Calculated properties

r2SCAN predicts that a Ge dangling bond with three Ge back-bonds in the near-interface region of Ge(001) covered by HfO₂ (0.6 Å into the Ge from interface 1, the upper (001) face of Ge against HfO2, total charge +1, reaction: Ge-H + H on an anion → bare Ge + H2) (remark: one path at one site in one model; an end point may not be fully relaxed; more than one step, with one saddle converged; the path dips below its end; not checked against measurements) has an E_a,rev of 0.05 eV.
r2SCAN+rVV10 gives the reaction In(CH3)3(g) → In(CH3)2* + CH3* (dissociative adsorption) at two atoms of one trimer (bare As and bare As) on clean InAs (111)B substrate with the (2×2) surface structure (1.92 nm² cell) (remark: this method missed its lab check on barriers; other bonds change too) an E_a,rev of 0.98 eV.
HSE06 predicts that a Si dangling bond (backed by three Si, a centre of the Pb family) near the interface of SiO₂ on fully strained Si₀.₇₅Ge₀.₂₅(110) (a_∥ = a_Si) (0.9 Å into the Si0.75Ge0.25 from interface 1, total charge 0, reaction: Si• + NH3 → Si-NH2 + H) (remark: one path at one site in one model; the bonds that change differ from those named; the released atom ends up bonded, not free; the products have a lower arrangement; not checked against measurements) has an E_a,rev of 0.21 eV.
HSE06-D3(BJ)//r2SCAN+rVV10 gives the reaction O-Zr(C5H5)(NMe2)2* + H2O → O-Zr(C5H5)(NMe2)(OH)* + HNMe2 (co-reactant's ligand exchange; following O-H* + ZrCp(NMe2)3 → O-Zr(C5H5)(NMe2)2* + HNMe2; the grafted Zr is bonded to one O of the surface; one surface proton has also moved) on non-crystalline Ta₂O₅ with 4.7 surface OH per nm² (1.27 nm² cell) (remark: r2SCAN+rVV10 missed its lab check on barriers; a barrierless path may exist; a lower path may exist; one patch of a glass that a learned potential made; other bonds change too; the starting surface has a lower form) an E_b,rev referenced to the adsorbed products of 1.82 eV and an overall energy barrier including desorption (largest rise from any state to a later one) of 0.73 eV.
rev-vdW-DF2//r2SCAN+rVV10 predicts that the etch step *GaF2 + *O + HF(g) + H2O(g) → *GaF2-F + *O-H + H2O(g) (HF splitting its H-F bond over GaF2 and O, with H2O as the proton's relay) on fluorinated β-Ga₂O₃(010) with 2.9 terminal and 8.7 bridging F per nm² (at a site with one Ga that starts bonded to F at 1.75, F at 1.99, O at 1.87, O at 1.87 and O at 2.05 Å, 1.37 nm² cell) (remark: not checked against measurements; a barrierless path may exist; a higher saddle may lie on the way; the product is barely a minimum; the surface is metastable, as it has a lower form) has a reverse activation barrier with respect to the adsorbed final state of -0.01 eV.
HSE06-D3(BJ)//r2SCAN+rVV10 predicts that the reaction CH3* + H* → CH4(g) (recombinative desorption) at two neighbouring top atoms (C-CH3 and C-H) on otherwise hydrogen-terminated diamond (111) (0.88 nm² cell) (remark: r2SCAN+rVV10 missed its lab check on barriers; a spin crossing wasn't calculated; a structure isn't fully relaxed) has a reverse activation barrier E_a,r with respect to the adsorbed products of 0.67 eV.
RPBE//r2SCAN+rVV10 gives the etch step (*Si)SiCl3 + *Ge-Cl → *Si-*Ge + SiCl4(g), where the two that stay were already bonded before the step (SiCl4 leaving, with a neighbour's Cl; once the site has reacted with 2 HCl) on Cl-covered Si₀.₅Ge₀.₅(100) surface (2×1, 1 Cl on each dimer atom) (at the Si that starts bonded to Cl at 2.04, Cl at 2.04, Cl at 2.04 and Si at 2.38 Å, whose 2.38 Å bond breaks, 1.22 nm² cell) (remark: r2SCAN+rVV10 missed its lab check on barriers; includes the strain of a crowded layer; may include the relief of strain in an etched pit; one random arrangement of the alloy) a reverse activation barrier with respect to the adsorbed final state of 1.30 eV.
HSE06-D3(BJ)//r2SCAN+rVV10 with a CCSD(T) cluster correction gives the etch step (*Si)Si(OH)3 + H2O(g) + NH3(g) → *SiH + NH3(g) + Si(OH)4(g) (H2O breaking the last Si-Si back bond, with NH3 as the proton's relay; once the site has reacted with 2 H2O) on Si(110):H (1 H per top Si) (1.25 nm² cell) (remark: r2SCAN+rVV10 missed its lab check on barriers; a higher saddle may lie on the way; may include the relief of strain in an etched pit; the saddle covers only a later part of the step; the saddle covers only part of the step) a reverse activation barrier with respect to the adsorbed final state of 2.42 eV.
HISS predicts that an O dangling bond (backed by one Al) near the interface of amorphous Al₂O₃ on monolayer MoS₂ (0.9 Å into the amorphous Al2O3 from interface 2, total charge 0, reaction: O-H → bare O + H on a nearby anion) (remark: one path at one site in one model; the atom ends bonded to another, not bare; a route with other bond changes is lower; not checked against measurements) has an E_a,rev of 0.28 eV.
r2SCAN+rVV10 gives the etch step *HfBr2 + HBr(g) → *HfBr2-Br + H (on 1 O), where Br is shared with Hf (HBr splitting its H-Br bond; once the site has reacted with 2 HBr) on pristine monoclinic HfO₂(001) (1.06 nm² cell) (remark: not checked against measurements; other bonds change too; the product isn't quite the equation's; the surface is metastable, as it has a lower form) a reverse reaction barrier of 1.11 eV.
HSE06-D3(BJ)//r2SCAN+rVV10 with a ωB97M-V cluster correction gives the reaction Ta-N-H* + TiCl4 → Ta-N-TiCl3* + HCl (next cycle's ligand exchange; following N-H* + TaCl5 → N-TaCl4* + HCl and then N-TaCl4* + NH3 → N-TaCl3(NH2)* + HCl and then N-TaCl3(NH2)* + NH3 → N-TaCl2(NH2)2* + HCl and then N-TaCl2(NH2)2* + NH3 → N-TaCl(NH2)3* + HCl and then N-TaCl(NH2)3* + NH3 → N-Ta(NH2)4* + HCl; the grafted Ta is bonded to one NH of the surface) on NH₂/NH-terminated β-Si₃N₄(0001) (6.0 and 6.0 nm⁻², respectively) (1.50 nm² cell) (remark: r2SCAN+rVV10 missed its lab check on barriers; a higher saddle may lie on the way; the saddle covers only a later part of the step; the saddle covers only part of the step) a reverse activation barrier E_a,r with respect to the adsorbed products of 0.14 eV.
RPBE//r2SCAN+rVV10 gives the reaction OH* + MeSO3H → O3SMe* + H2O (surface group's replacement) on anatase TiO₂(001) with a terminal hydroxyl coverage of 4.7 OH/nm² (1.28 nm² cell) (remark: not checked against measurements; a higher saddle may lie on the way; the saddle covers only a later part of the step; the saddle covers only part of the step) an E_b,rev referenced to the adsorbed products of -0.06 eV.
HISS gives a Ge dangling bond (backed by three Ge) near the interface of GeO2 on Ge(001) (1.5 Å into the Ge from interface 2, total charge 0, reaction: Ge-H + HF → Ge-F + H2) (remark: one path at one site in one model; not checked against measurements) an E_a,rev of 1.80 eV.
HSE06-D3(BJ)//r2SCAN+rVV10 predicts that the reaction Zr-O-H* + InMe3 → Zr-O-InMe2* + CH4 (next cycle's ligand exchange; following O-H* + ZrCl4 → O-ZrCl3* + HCl and then O-ZrCl3* + H2O → O-ZrCl2(OH)* + HCl and then O-ZrCl2(OH)* + H2O → O-ZrCl(OH)2* + HCl and then O-ZrCl(OH)2* + H2O → O-Zr(OH)3* + HCl; the grafted Zr is bonded to one O and one OH of the surface) on α-cristobalite SiO₂(101) slab with 4.9 single Si–OH groups per square nanometer of surface (1.63 nm² cell) (remark: r2SCAN+rVV10 missed its lab check on barriers; other bonds change too) has a reverse activation barrier E_a,r with respect to the adsorbed products of 1.49 eV.
RPBE//r2SCAN+rVV10 gives the reaction NMe2* → MeN=CH2* + H* (ligand's decomposition on a metal; following HNMe2 → NMe2* + H) on bare Ta(110) surface (1.23 nm² cell) (remark: other bonds change too; the saddle may be that of another motion; the starting surface has a lower form) an E_a,rev of 2.55 eV.
HISS predicts that a regular O atom near the interface of amorphous SiO2 on rutile SnO2(101) (3.7 Å into the amorphous SiO2 from interface 1, total charge +1, reaction: O-H → H on another O, sought towards the channel's middle) (remark: one path at one site in one model; a higher saddle may be missing; not checked against measurements) has an E_a,rev of 1.20 eV.
RPBE predicts that an O vacancy near the interface of amorphous La2O3 on amorphous SiO2 (2.4 Å into the amorphous La2O3 from interface 1, total charge 0, reaction: the O vacancy + H2 → 2 H on its cations) (remark: one path at one site in one model; a doubtful saddle; no saddle lies above both ends; a lower spin state wasn't relaxed; not checked against measurements) has an E_a,rev of 1.65 eV.
HSE06 predicts that the •Ga≡N3 defect near the interface of SiO₂ on polar-face GaN (0.7 Å into the GaN from interface 1, the Ga face, (0001), of GaN against SiO2, total charge 0, reaction: among the atoms of Ga-H + HF, a step that breaks Ga-H and F-H and forms Ga-F, Ga-H and H-H) (remark: one path at one site in one model; a more direct path may be much lower; an end point may not be fully relaxed; the path dips below its end; not checked against measurements) has an E_a,rev of 0.06 eV.
RPBE//r2SCAN+rVV10 predicts that the etch step *RuO + *F → RuOF(g) (the Ru is an adatom, and takes F from the terrace) on Ru(10-10) with 1.1 F per nm² on its terrace (0.92 nm² cell) (remark: not checked against measurements; its electronic state is in doubt; r2SCAN+rVV10's magnetism here may be an artefact; the product is barely a minimum) has a reverse barrier height referenced to the adsorbed products of -0.04 eV.
HISS predicts that a Si dangling bond (backed by three Si, a centre of the Pb family) near the interface of Si4O5N2 on Si(001) (0.9 Å into the Si from interface 1, total charge -1, reaction: Si-H → bare Si + H in a nearby bond) (remark: one path at one site in one model; an end point may not be fully relaxed; more than one step, with one saddle converged; the path dips below its end; the products have a lower arrangement; the same calculation in HSE06 missed its lab check) has an E_a,rev of 0.39 eV.
rev-vdW-DF2//r2SCAN+rVV10 predicts that the reaction AlMe3 → AlMe2* + Me* (dissociative adsorption) on bare Ti(0001) surface (1.19 nm² cell) (remark: r2SCAN+rVV10 missed its lab check on barriers; its electronic state is in doubt; other bonds change too; r2SCAN+rVV10's magnetism here may be an artefact) has an E_a,rev of 1.07 eV.